At the r2SCAN on r2SCAN+rVV10 geometries level, a polar o-phase (Pca21) ZrO₂ (011) film with 8 layers of metal ions and vacuum on both sides (polar axis ∥ c, double-sided H₂O adsorption at 3 per 38 Å² per face) (remark: not checked against measurements; sensitive to the arrangement of H) shows a vacuum level at the polarization's positive face minus that at its negative face of -2.05 eV. At the LDA on r2SCAN+rVV10 geometries level, a free-standing (111) film of 5 cation layers cut from polar orthorhombic (Pca21) HfO2 (polar axis c, with 2 H2O taken up on each face and 1 × (H⁺ taken off on the positive face and H⁺ added on the negative face) per 45 Å² cell) (remark: not checked against measurements; sensitive to the arrangement of H) shows a vacuum level at the polarization's positive face minus that at its negative face of -0.33 eV. At the HSE06 on r2SCAN+rVV10 geometries level, a polar o-phase (Pca21) Hf₀.₅Zr₀.₅O₂ (111) film with 3 layers of metal ions and vacuum on both sides (c as the polar axis, Hf and Zr alternating plane by plane, 4 O removed from each face of the 45 Å² slab cell with 2 F added for each one) (remark: not checked against measurements; it may have no barrier to the lower form; only metastable) shows a vacuum level at the polarization's positive face minus that at its negative face of 0.17 eV and a change in ionisation energy from the bare film (from the bulk band edge, mean of both faces) of 1.86 eV.